DFT results

Task: estimate the r²SCAN result for GaRh₂La (#59).
Answer: C11 183 GPa, C12 57.5 GPa, C13 84.9 GPa, C22 151 GPa, C23 80.2 GPa and C33 114 GPa

Task: estimate the r²SCAN result for SrO (#194).
Answer: formation energy relative to the convex hull 37 meV atom⁻¹, cohesive energy of the solid 5.26 eV per atom and mass density 5.03 g/cm3
In the lab, SrO (Fm-3m) shows a cohesive energy of 5.19 eV per atom. In the lab, SrO (cubic, Fm-3m) shows a density of 4.99 g/cm³ (single crystal, 300 K).

Task: estimate the r²SCAN result for Mg₄Y₃ (#139).
Answer: ε2^inter(3 eV) 9.8 and ε2^inter(5 eV) 3.2

Q: What does r2SCAN+rVV10 give for PdBaCl₄ (#60)?
A: The modulus of elasticity in shear is 11.4 GPa, the elastic modulus (E) is 30.3 GPa, the transverse contraction ratio is 0.33, the mass density is 4.02 g/cm3, the bulk modulus −V(∂P/∂V) is 29.0 GPa and the A^U is 0.63.

Task: estimate the r2SCAN+rVV10 result for SnAl₄Se₇ (#31).
Answer: mean atomic volume 27 Å³/atom

Q: What does r2SCAN+rVV10 give for HgLiRbBr₄ (#11)?
A: The mean atomic volume is 30 Å³/atom.

Task: estimate the r²SCAN result for La2AlSi (P21/m).
Answer: magnetic moment 0.0 μ_B/atom

Q: What does r2SCAN + spin-orbit coupling give for LiSrP3O9 (P-1)?
A: The spin splitting of the valence band is 0.00 meV, the k-linear spin-splitting coefficient of the valence band is 0.00 eV Å, the spin-orbit-induced spin splitting in the conduction band is 0.00 meV and the coefficient α of the linear-in-k spin splitting in the conduction band is 0.00 eV Å.

Q: What does r²SCAN give for PdCo₃ (#139)?
A: The Fermi-level density of states is 0.62 per eV per atom.

Task: estimate the r²SCAN result for delafossite ScAgO₂ (#166).
Answer: me* 0.63 m_e

Task: estimate the r²SCAN result for CaO (Cmcm).
Answer: DOS effective mass md* of the conduction band 0.56 m_e, CB effective density of states at 300 K 1.1e+19 cm⁻³, CB1–CB2 separation 1.56 eV, hole effective mass mh* 1.0 m_e, mdh* 1.7 m_e and 300 K effective density of valence-band states NV 5.3e+19 cm⁻³

Task: estimate the r2SCAN+rVV10 result for TcBaO₄Br (#12).
Answer: me* 9.60 m_e